Calculated properties

Formula; Space group; Functional; Result
hexagonal BaCl2; -; r²SCAN; high-frequency dielectric constant ε_∞ (r2SCAN) 3.12
Rb8C2I3Br3; R-3m; HSE06; calculated VBM–CBM gap 3.31 eV
triclinic In3C2F; P1, triclinic; r²SCAN; "mass per unit volume 5.33 g/cm3; E_coh 4.46 eV/atom; density of states at the Fermi level 0.167 per eV per atom"
AlSi6; I41/amd; r²SCAN; ΔE_f 0.11 eV/atom